First-principles data

We ran rev-vdW-DF2 on CCHCHCHCCC(ads) on Mo(110) and found that its d(C_ads–Mo_surf), shortest is 2.04 angstrom and its longest C-C bond length in the adsorbate is 1.44 angstrom.